DFT results

reduced-density amorphous InGaZnO₄ (ρ = 4.75 g cm⁻³), O atom (bonded to 2 In, 1 Ga and 1 Zn; 3.72 Å from the defect) at interstitial H (charge +1; as a hydroxyl; nearest metals Zn at 2.4 Å, Ga at 2.5 Å, Ga at 2.6 Å, In at 2.8 Å and In at 3.0 Å) / HSE06 on r2SCAN geometries (remark: such values missed their lab check; a learned potential made the glass; includes a lasting rearrangement of the glass) / C_Q (e²qQ/h) of ¹⁷O: -3.22 MHz